{"formula": "the aqueous cleavage of the In-N bond of InF2(H2O)-NHIn(OH)2(H2O) (a cluster model of InN) by OH⁻", "case": "3 further explicit waters, etchant at 1 mol/L, hydrolysis", "xc": "ωB97M-V/C-PCM//B3LYP-D4", "remark": "this method missed its lab check; includes the metal's uptake of water; the metal may hold too few waters; forms with a further bridge, which can be much lower, were left out", "Gibbs free energy of the reactant complex relative to the separated reactants at 25 °C [kJ mol⁻¹]": -105.6, "free energy change from the separate reactants to the In-N bond-breaking transition state at 25 °C [kJ mol⁻¹]": -52.1, "product-complex free energy at 25 °C, referenced to the free reactants [kJ mol⁻¹]": -120.9}